First-principles data

[r2SCANh] K4Ca4As3P in No. 107: calculated band gap = 2.38 eV
[HSE06] W6CoRh5 in No. 1: calculated band gap = 0.00 eV
[HSE06] Pb5SSe4(001) in No. 87, 12.1-Å-thick slab: calculated band gap = 1.70 eV
[TPSS] Mg2Zr2Zn in No. 139: calculated band gap = 0.00 eV
[HSE06] Sc6Au5Ag(010) in No. 65, 21.5-Å-thick slab: calculated band gap = 0.00 eV
[HSE06] ZrTiPt2Si2(010) in No. 26, 7.4-Å-thick slab: calculated band gap = 0.00 eV
[LDA] aluminum oxide chloride in No. 29: calculated band gap = 3.90 eV
[PBEsol+DMFT] Mn2CoZn(110) in No. 216, 8.0-Å-thick slab: calculated band gap = 0.00 eV
[r2SCAN] HoAu2In(110) in No. 225, 4.9-Å-thick slab: calculated band gap = 0.00 eV
[TASK] Ca2CrN3(100) in No. 2, 4.7-Å-thick slab: calculated band gap = 0.96 eV
[MGGAC] Sc3In3Sb2Te4 in No. 2: calculated band gap = 0.00 eV
[HSE06] SrNbIr in No. 129: calculated band gap = 0.00 eV
[HISS] Ba3La6Co2Cu in No. 162: calculated band gap = 0.00 eV
[HSE06] In2Ga2Al2N3AsP2 in No. 1: calculated band gap = 0.00 eV
[r2SCAN] Co2NiCu(11-20) in No. 156, 7.4-Å-thick slab: calculated band gap = 0.00 eV
[rev-vdW-DF2] InGaPSb in No. 25: calculated band gap = 0.00 eV
[HSE06] L12 Pd3Cu(111), 11.0-Å-thick slab: calculated band gap = 0.00 eV
[PBEsol] CaMgYZn(110) in No. 99, 7.6-Å-thick slab: calculated band gap = 0.00 eV
[HSE12s+SOC] NbAuSe2 in P63/mmc, (11-20) surface, 8.5 Å film: calculated band gap = 0.00 eV
[HISS] Mg5Pd4Ni in No. 123: calculated band gap = 0.00 eV
[PBEsol] Zr2CuZn6 in No. 164: calculated band gap = 0.00 eV
[HISS] ScCuOS in No. 129: calculated band gap = 3.23 eV
[HSE06] HfTiV3Mo2 in No. 12: calculated band gap = 0.00 eV
[HSEsol] KCrOsO6(11-20) in No. 149, 7.6-Å-thick slab (remark: not the ground state): calculated band gap = 0.90 eV
[r2SCAN+rVV10] Hf3Cu(110) in No. 123, 11.0-Å-thick slab: calculated band gap = 0.00 eV
[PBEsol] Pd2B(110) in No. 58, 6.9-Å-thick slab: calculated band gap = 0.00 eV
[HSE06] MnPd2In(110) in No. 225, 8.9-Å-thick slab: calculated band gap = 0.00 eV
[HSE06] NbRuAu in No. 63: calculated band gap = 0.00 eV
[HSE06] Ti4CuBi2(101) in No. 140, 8.7-Å-thick slab: calculated band gap = 0.00 eV
[rMS-RPBEl] Zr3Se in No. 82: calculated band gap = 0.00 eV
[r2SCAN+rVV10] ZrWSi in Pnma, (100) surface, 10.4 Å film: calculated band gap = 0.00 eV
[HSE06] Rb4KF5(100) in No. 139, 7.9-Å-thick slab: calculated band gap = 6.08 eV